{"compound": "tetragonal LiGaI4", "space_group": "No. 82", "method": "r²SCAN", "theoretical band gap [eV]": 3.07}
{"compound": "L21 Co2FeSi", "method": "OFR2", "cell volume per atom [Å³/atom]": 10.7}
{"compound": "cubic Mn3CrRu4", "space_group": "No. 229", "method": "WC", "total magnetic moment per atom [Bohr magnetons per atom]": 1.27}
{"compound": "In2Sc2Ni", "space_group": "Fmmm", "method": "r²SCAN", "remark": "doubtful: the k-mesh, or the interpolation on it, may be too coarse", "a-axis lattice constant [Å]": 4.459, "b lattice parameter [Å]": 4.423, "c [Å]": 20.60, "density [g/cc]": 6.184, "mean nearest-neighbour (NN) spacing [Å]": 2.882, "mean In–neighbor distance (12 nearest neighbors) [Å]": 3.244}
{"compound": "rhombohedral InS", "space_group": "No. 166", "system": "+3% shear strain between [11-20] and [0001]", "method": "HSE06+D3", "theoretical band gap [eV]": 1.75, "observed": "unstrained InS (β, orthorhombic, Pnnm): band gap = 2.07 eV (indirect)"}
{"compound": "orthorhombic Ga2BN2P", "space_group": "No. 44", "method": "SCAN", "remark": "doubtful: it includes the strain energy of another functional's geometry", "formation energy from the elements [eV atom⁻¹]": -0.48}
{"compound": "tetragonal Co2HfSi2", "space_group": "No. 139", "system": "-1% biaxial strain in the (110) plane", "method": "HISS", "lowest q = 0 optical phonon frequency ν_opt (minus sign if imaginary) [cm^-1]": 145.8}
{"compound": "wurtzite ZnSe", "space_group": "P63mc", "system": "+1% uniaxial strain along [11-20]", "method": "PBEsol+U", "lowest q = 0 optical phonon frequency ν_opt (minus sign if imaginary) [cm^-1]": 51.58, "direction-averaged optical dielectric constant": 7.059, "orientationally averaged refractive index in the long-wavelength limit": 2.657, "observed": "unstrained ZnSe (F-43m): refractive index = 2.4 (mean value); unstrained ZnSe (phase not stated): electronic permittivity = 5.9 (optical dielectric constant)"}
{"compound": "triclinic PdAuCuIn", "space_group": "No. 2", "method": "PBEsol", "theoretical band gap [eV]": 0.00}
{"compound": "monoclinic YSc2In2N5", "space_group": "No. 8", "system": "+4.5% biaxial strain in the (001) plane, other dimensions held", "method": "PBEsol", "lowest q = 0 optical phonon frequency ν_opt (minus sign if imaginary) [cm^-1]": 22.10}
{"compound": "La4AsPBr4", "space_group": "C2/m", "method": "rVV10", "lowest q = 0 optical phonon frequency ν_opt (minus sign if imaginary) [cm^-1]": 63.76}
{"compound": "rhombohedral In3AlSbAs3", "space_group": "No. 160", "method": "PET-OMat-S (machine-learned potential)", "arithmetic mean of the Voigt and Reuss shear moduli [GPa]": 26.05, "E_Hill [GPa]": 66.28, "elastic modulus C11 [GPa]": 88.90, "elastic modulus C12 [GPa]": 31.63, "elastic modulus C13 [GPa]": 25.30, "elastic modulus C33 [GPa]": 94.50}